transition-state theory on CCSD(T)//PBE0-D3(BJ) gives the gas-phase reaction AsH2(vinyl) → AsH + C2H4 (remark: not checked against measurements; the products need a change of spin) a log10 of the high-pressure rate constant in s⁻¹ (200 °C) of -5.5, a log10 of the high-pressure rate constant in s⁻¹ (300 °C) of -2.1 and a log10 of the high-pressure rate constant in s⁻¹ (400 °C) of 0.2.

transition-state theory on PBE0-D3(BJ) gives the gas-phase reaction SbH2(NMe2) → SbH3 + MeN=CH2 (remark: not checked against measurements) a log10 of the high-pressure rate constant in s⁻¹ (200 °C) of -17.9, a log10 of the high-pressure rate constant in s⁻¹ (300 °C) of -12.4 and a log10 of the high-pressure rate constant in s⁻¹ (400 °C) of -8.6.

transition-state theory on PBE0-D3(BJ) predicts that the gas-phase reaction GeH3(iBu) → GeH2 + isobutane (remark: not checked against measurements) has a log10 of the high-pressure rate constant in s⁻¹ (200 °C) of -12.9, a log10 of the high-pressure rate constant in s⁻¹ (300 °C) of -8.3 and a log10 of the high-pressure rate constant in s⁻¹ (400 °C) of -5.0.

transition-state theory on ωB97M-V//PBE0-D3(BJ) predicts that the gas-phase reaction Al(NMe2)3 → AlH(NMe2)2 + MeN=CH2 (remark: not checked against measurements) has a log10 of the high-pressure rate constant in s⁻¹ (200 °C) of -6.4, a log10 of the high-pressure rate constant in s⁻¹ (300 °C) of -2.9 and a log10 of the high-pressure rate constant in s⁻¹ (400 °C) of -0.4.

transition-state theory on PBE0-D3(BJ) predicts that the gas-phase reaction AlMe2(NEt2) → AlHMe2 + EtN=CHMe (remark: not checked against measurements; the saddle lies below the separated products) has a log10 of the high-pressure rate constant in s⁻¹ (200 °C) of -2.2, a log10 of the high-pressure rate constant in s⁻¹ (300 °C) of 0.5 and a log10 of the high-pressure rate constant in s⁻¹ (400 °C) of 2.5.

transition-state theory on ωB97M(2)//PBE0-D3(BJ) gives the gas-phase reaction BiH3 → BiH + H2 (remark: not checked against measurements; the products need a change of spin) a log10 of the high-pressure rate constant in s⁻¹ (200 °C) of 1.7, a log10 of the high-pressure rate constant in s⁻¹ (300 °C) of 3.8 and a log10 of the high-pressure rate constant in s⁻¹ (400 °C) of 5.3.

transition-state theory on CCSD(T)//PBE0-D3(BJ) gives the gas-phase reaction Mo(NtBu)2H(NMe2) → Mo(NtBu)2 + HNMe2 (remark: not checked against measurements; the saddle lies below the separated products; a ground state's spin is unsure; the products need a change of spin) a log10 of the high-pressure rate constant in s⁻¹ (200 °C) of -11.7, a log10 of the high-pressure rate constant in s⁻¹ (300 °C) of -6.3 and a log10 of the high-pressure rate constant in s⁻¹ (400 °C) of -2.5.

transition-state theory on ωB97M(2)//ωB97M-V predicts that the gas-phase reaction SnH2 → Sn + H2 (remark: not checked against measurements; the products need a change of spin) has a log10 of the high-pressure rate constant in s⁻¹ (200 °C) of -2.0, a log10 of the high-pressure rate constant in s⁻¹ (300 °C) of 0.7 and a log10 of the high-pressure rate constant in s⁻¹ (400 °C) of 2.5.

transition-state theory on PBE0-D3(BJ) gives the gas-phase reaction AsH2(iPr) → AsH3 + propene (remark: not checked against measurements) a log10 of the high-pressure rate constant in s⁻¹ (200 °C) of -13.7, a log10 of the high-pressure rate constant in s⁻¹ (300 °C) of -8.9 and a log10 of the high-pressure rate constant in s⁻¹ (400 °C) of -5.6.

transition-state theory on ωB97M-V//PBE0-D3(BJ) predicts that the gas-phase reaction BH2(OEt) → BH3 + MeCHO (remark: not checked against measurements; the saddle lies below the separated products) has a log10 of the high-pressure rate constant in s⁻¹ (200 °C) of -9.1, a log10 of the high-pressure rate constant in s⁻¹ (300 °C) of -5.2 and a log10 of the high-pressure rate constant in s⁻¹ (400 °C) of -2.4.

transition-state theory on CCSD(T)//PBE0-D3(BJ) gives the gas-phase reaction Hf(nBu)Cl3 → HfHCl3 + C4H8 (C4H8: 1-butene) (remark: not checked against measurements; the saddle lies below the separated products) a log10 of the high-pressure rate constant in s⁻¹ (200 °C) of -0.5, a log10 of the high-pressure rate constant in s⁻¹ (300 °C) of 1.8 and a log10 of the high-pressure rate constant in s⁻¹ (400 °C) of 3.5.

transition-state theory on ωB97M(2)//PBE0-D3(BJ) predicts that the gas-phase reaction BiH2(NCO) → BiH + HNCO (remark: not checked against measurements; the products need a change of spin) has a log10 of the high-pressure rate constant in s⁻¹ (200 °C) of -4.3, a log10 of the high-pressure rate constant in s⁻¹ (300 °C) of -1.2 and a log10 of the high-pressure rate constant in s⁻¹ (400 °C) of 1.0.

transition-state theory on PBE0-D3(BJ) gives the gas-phase reaction Sn(NEt2)2 → SnH(NEt2) + EtN=CHMe (remark: not checked against measurements) a log10 of the high-pressure rate constant in s⁻¹ (200 °C) of 0.0, a log10 of the high-pressure rate constant in s⁻¹ (300 °C) of 2.3 and a log10 of the high-pressure rate constant in s⁻¹ (400 °C) of 4.0.

transition-state theory on r2SCAN-D4//PBE0-D3(BJ) predicts that the gas-phase reaction SiMe3(NHMe) → SiHMe3 + HN=CH2 (remark: not checked against measurements) has a log10 of the high-pressure rate constant in s⁻¹ (200 °C) of -23.5, a log10 of the high-pressure rate constant in s⁻¹ (300 °C) of -17.2 and a log10 of the high-pressure rate constant in s⁻¹ (400 °C) of -12.8.

transition-state theory on CCSD(T)//PBE0-D3(BJ) predicts that the gas-phase reaction As(nPr)3 → AsH(nPr)2 + propene (remark: not checked against measurements) has a log10 of the high-pressure rate constant in s⁻¹ (200 °C) of -15.6, a log10 of the high-pressure rate constant in s⁻¹ (300 °C) of -10.4 and a log10 of the high-pressure rate constant in s⁻¹ (400 °C) of -6.7.

transition-state theory on CCSD(T)//PBE0-D3(BJ) gives the gas-phase reaction Zn(NHtBu)2 → Zn(NH2)(NHtBu) + Me2C=CH2 (remark: not checked against measurements) a log10 of the high-pressure rate constant in s⁻¹ (200 °C) of -16.8, a log10 of the high-pressure rate constant in s⁻¹ (300 °C) of -11.5 and a log10 of the high-pressure rate constant in s⁻¹ (400 °C) of -7.7.

transition-state theory on ωB97M(2)//PBE0-D3(BJ) gives the gas-phase reaction AlCl2(NEtMe) → AlHCl2 + MeN=CHMe (remark: not checked against measurements; the saddle lies below the separated products) a log10 of the high-pressure rate constant in s⁻¹ (200 °C) of -3.8, a log10 of the high-pressure rate constant in s⁻¹ (300 °C) of -0.8 and a log10 of the high-pressure rate constant in s⁻¹ (400 °C) of 1.3.

transition-state theory on r2SCAN-D4//PBE0-D3(BJ) predicts that the gas-phase reaction BiH2(OiPr) → BiH + iPrOH (remark: not checked against measurements; the products need a change of spin) has a log10 of the high-pressure rate constant in s⁻¹ (200 °C) of -2.1, a log10 of the high-pressure rate constant in s⁻¹ (300 °C) of 0.6 and a log10 of the high-pressure rate constant in s⁻¹ (400 °C) of 2.5.

transition-state theory on r2SCAN-D4//ωB97M-V gives the gas-phase reaction Zr(OMe)3(OEt) → ZrH(OMe)3 + MeCHO (remark: not checked against measurements; the saddle lies below the separated products) a log10 of the high-pressure rate constant in s⁻¹ (200 °C) of -9.0, a log10 of the high-pressure rate constant in s⁻¹ (300 °C) of -5.1 and a log10 of the high-pressure rate constant in s⁻¹ (400 °C) of -2.3.

transition-state theory on r2SCAN-D4//PBE0-D3(BJ) gives the gas-phase reaction TiCp2(OtBu)2 → TiCp2(OH)(OtBu) + Me2C=CH2 (remark: not checked against measurements) a log10 of the high-pressure rate constant in s⁻¹ (200 °C) of -9.6, a log10 of the high-pressure rate constant in s⁻¹ (300 °C) of -5.5 and a log10 of the high-pressure rate constant in s⁻¹ (400 °C) of -2.6.

transition-state theory on ωB97M-V//PBE0-D3(BJ) gives the gas-phase reaction Hf(OMe)4 → HfH(OMe)3 + HCHO (remark: not checked against measurements; the saddle lies below the separated products) a log10 of the high-pressure rate constant in s⁻¹ (200 °C) of -11.1, a log10 of the high-pressure rate constant in s⁻¹ (300 °C) of -6.6 and a log10 of the high-pressure rate constant in s⁻¹ (400 °C) of -3.4.

transition-state theory on r2SCAN-D4//PBE0-D3(BJ) gives the gas-phase reaction NiHI → Ni + HI (remark: not checked against measurements; the saddle lies below the separated products; spin-orbit coupling is treated only roughly; a ground state's spin is unsure; the program warned about an electronic state) a log10 of the high-pressure rate constant in s⁻¹ (200 °C) of -10.4, a log10 of the high-pressure rate constant in s⁻¹ (300 °C) of -6.0 and a log10 of the high-pressure rate constant in s⁻¹ (400 °C) of -3.0.

transition-state theory on ωB97M-V//PBE0-D3(BJ) gives the gas-phase reaction Zr(tBu)4 → ZrH(tBu)3 + Me2C=CH2 (remark: not checked against measurements) a log10 of the high-pressure rate constant in s⁻¹ (200 °C) of -2.4, a log10 of the high-pressure rate constant in s⁻¹ (300 °C) of 0.4 and a log10 of the high-pressure rate constant in s⁻¹ (400 °C) of 2.3.

transition-state theory on ωB97M(2)//ωB97M-V predicts that the gas-phase reaction Ti(NHMe)4 → TiH(NHMe)3 + HN=CH2 (remark: not checked against measurements; the saddle lies below the separated products) has a log10 of the high-pressure rate constant in s⁻¹ (200 °C) of -8.4, a log10 of the high-pressure rate constant in s⁻¹ (300 °C) of -4.7 and a log10 of the high-pressure rate constant in s⁻¹ (400 °C) of -2.1.